DFT results

Task: estimate the hybrid DFT (HSE06) result for Cs₂Pt₃S₄ (Fmmm, #69).
Answer: computed direct gap Eg^dir 2.80 eV